DFT (r2SCAN) run on LaNi5In7 (space group Imm2, orthorhombic) finished: average interband ε₂ between 800 and 2500 nm = 42
DFT (r2SCAN) run on Zr2Pd4Au3 (space group C2/m, monoclinic) finished: average interband ε₂ between 800 and 2500 nm = 25
DFT (r2SCAN) run on La3Rh2Ge4 (space group C2/m, monoclinic) finished: average interband ε₂ between 800 and 2500 nm = 29
DFT (r2SCAN) run on NbPdPt (space group Cmcm, orthorhombic) finished: average interband ε₂ between 800 and 2500 nm = 34
r²SCAN+rVV10 run on Ta3WTe2S6 (space group Imm2, orthorhombic) finished: average interband ε₂ between 800 and 2500 nm = 7.8